DFT results

crystal & symmetry & system & method & average outward relaxation of the first-neighbor shell around the defect [Å] & maximum atomic displacement in the host lattice [Å] \\
\hline
ordered In0.5Ga0.5S & P-3m1 & neutral S_Ga defect, 32-atom supercell at +0.75% (0001) epitaxial strain & PBE+D3(BJ) & 0.136 & 0.652 \\
FeSiAs & F-43m & neutral V_Si defect, simulation box of 24 atoms & GGA-PBEsol & 0.049 & 0.049 \\
ordered Ga0.5Al0.5P & P3m1 & neutral V_Al defect, simulation box of 36 atoms & GGA-PBE & -0.066 & 0.068 \\
ordered Hf0.6Ti0.4Se1.2Te0.8 & P3m1 & neutral V_Hf defect (site 2 of 3), simulation box of 45 atoms & PBE+D3(BJ) & -0.061 & 0.223 \\
Ga2Al2PAs3 & P3m1 & neutral As vacancy (next to 1 Al and 3 Ga), 32-atom cell & GGA-PBE & -0.126 & 0.204 \\
SnPb3SSe2Te & Pmmm & neutral V_Se defect, simulation box of 32 atoms & GGA-PBEsol & -0.074 & 0.281 \\
MgGa3 & P63/mmc & neutral Mg-on-Ga antisite, 24-atom cell & r²SCAN & 0.025 & 0.136 \\
Hf2S & P63/mmc & neutral V_S defect, simulation box of 24 atoms & GGA-PBE & -0.082 & 0.084 \\
HfTaCN & R3m & neutral Hf-on-Ta antisite, 28-atom cell & GGA-PBEsol & 0.017 & 0.025 \\
Al7P2As5 & R3m & neutral V_P defect (site 1 of 2), simulation box of 56 atoms & r²SCAN & -0.145 & 0.477 \\
GeSi3 & R-3 & neutral Si vacancy, 32-atom cell & GGA-PBE & -0.402 & 1.129 \\
ordered Cd0.5Hg0.5Te & R3m & neutral V_Hg defect (site 2 of 2), simulation box of 32 atoms & GGA-PBEsol & -0.265 & 0.338 \\
Mg5ZnO6 & P-6m2 & neutral V_O defect (site 1 of 4), simulation box of 36 atoms & r²SCAN & 0.017 & 0.054 \\
MgGeO3 & C2/m & neutral Ge_Mg defect, simulation box of 30 atoms & GGA-PBE & 0.131 & 0.223 \\
ordered Zr0.5Ti0.5Si2 & Amm2 & neutral V_Si defect (site 4 of 4), simulation box of 30 atoms & r²SCAN & -0.008 & 0.061 \\
ordered Sn0.25Ge0.25Si0.5C & Pm & neutral V_C defect (next to 1 Ge, 1 Si and 2 Sn), simulation box of 32 atoms & GGA-PBEsol & -0.070 & 0.231 \\
ordered Sn0.375Si0.125Ge0.5 & P3m1 & neutral V_Sn defect (site 1 of 3), simulation box of 32 atoms & GGA-PBE & -0.552 & 0.633 \\
TaNbP4 & Cm & neutral P-on-Ta antisite, 36-atom cell & GGA-PBEsol & 0.045 & 0.161 \\
w-BN & - & neutral V_B defect, simulation box of 48 atoms & GGA-PBE & 0.144 & 0.147 \\
LiHf2Rh4In & R-3m & neutral Hf_Li defect, simulation box of 32 atoms & GGA-PBEsol & -0.015 & 0.075 \\
α-Sr3P2O8 & R-3m & neutral P vacancy, 52-atom cell & GGA-PBE & -0.281 & 1.462 \\
Ge2Si & I-4m2 & neutral V_Ge defect (next to 4 Si), simulation box of 30 atoms & GGA-PBE & -0.333 & 0.336 \\
half-Heusler ScPtSb & F-43m & neutral Sc vacancy, 24-atom cell & GGA-PBE & 0.071 & 0.071 \\
Ru4GeSi3 & R3 & neutral Ge vacancy, 32-atom cell & GGA-PBEsol & -0.064 & 0.130 \\